First-principles data

crystal  system  functional  remark  transition level above valence band of amorphous In2O3 (+2/0) [eV]
substitutional Ga on an In site near the amorphous HfO2/amorphous In2O3 interface  d_int = 3.1 Å (in a-In2O3, from interface #1)  r2SCAN meta-GGA  one site in one model; the glass itself may hold the carrier; the same calculation in HSE06 missed its lab check  0.77